With r2SCAN+rVV10 on r2SCAN geometries, we obtain for one impact of a neutral 25 eV C atom on clean (100) surface of silicon with buckled dimers in a p(2×2) arrangement (at normal incidence, lateral offsets 1.79 Å from Si at the top and 0.84 Å from Si 1.4 Å down from the top, surface at 0 K, at F_max on the projectile) (remark: not checked against measurements; one trajectory, not a mean) a potential energy V (zero for the slab at rest with the projectile far away) of 7.49 eV.